DFT results

Q: What does GGA-PBEsol give for K3GdF6 (P21/c) (remark: the highest polar mode's)?
A: The long-wavelength transverse optical (TO) phonon frequency is 372 cm-1.

Q: What does PBE+D3 give for double perovskite Ba2MgWO6 (Fm-3m) (remark: the highest polar mode's)?
A: The long-wavelength transverse optical (TO) phonon frequency is 586 cm-1.

Q: What does MS2 give for AlSb?
A: The long-wavelength transverse optical (TO) phonon frequency is 323 cm-1.
As measured, it has a zone-centre TO phonon of 318 cm⁻¹ (ZnS structure, infrared reflectivity oscillator fit).

Task: estimate the rev-vdW-DF2 result for BN (F-43m).
Answer: long-wavelength transverse optical (TO) phonon frequency 1032 cm-1
Experimentally, it has a zone-centre TO phonon of 1065 cm⁻¹ (zincblende, polycrystal, polished compact, damped oscillator fit, infrared reflectivity).

Task: estimate the revTPSS result for rock-salt AgBr (Fm-3m).
Answer: long-wavelength transverse optical (TO) phonon frequency 86.8 cm-1
When it is measured, the zone-centre TO phonon is 80 cm⁻¹ (infrared reflectivity oscillator fit).

Task: estimate the r2SCAN+D4 result for CuCrO2 (R-3m) (remark: the highest polar mode's).
Answer: long-wavelength transverse optical (TO) phonon frequency 698 cm-1

Task: estimate the r²SCAN result for zinc-blende AlN.
Answer: long-wavelength transverse optical (TO) phonon frequency 664 cm-1
Experimentally, it has a zone-centre TO phonon of 655 cm⁻¹ (zincblende).

Task: estimate the optB88-vdW result for rock-salt KCl (Fm-3m).
Answer: long-wavelength transverse optical (TO) phonon frequency 152 cm-1
As measured, KCl (Fm-3m) has a zone-centre TO phonon of 142 cm⁻¹ (infrared reflectivity oscillator fit).